(10-10)-oriented β-Si3N4 with surface concentrations of 4.5 × 10¹⁴ NH2/cm² and 4.5 × 10¹⁴ NH/cm², surface N atom (bonded to H and Si, and to W of the adsorbate; level with the adsorbate-free surface's top heavy atom) beside intact adsorbed WF6, at a coverage of 0.76/nm² | PBEsol ΔSCF on r2SCAN+rVV10 geometries (remark: its lab check passed, but had no case like this; a bond of the surface opens) | N 1s binding energy (referenced to the vacuum level of the adsorbate-free surface, calibrated to one measured line): 402.07 eV | N 1s binding energy shift relative to the substrate peak: 0.59 eV
HfO2(-111) (monoclinic, hydroxylated, 2.3 terminal OH + 2.3 bridging OH + 2.3 H2O per nm²), N atom (in C6H18N3Sn; bonded to 2 C and Sn; accepting an H bond from O) of the adsorbed product of the step O-H* + Sn(NMe2)4 → O-Sn(NMe2)3* + HNMe2, at a coverage of 0.76/nm² | HSE06 ΔSCF on r2SCAN+rVV10 geometries (remark: its lab check passed, but had no case like this; the product may have lower forms) | N 1s binding energy (referenced to the vacuum level of the adsorbate-free surface, calibrated to one measured line): 402.64 eV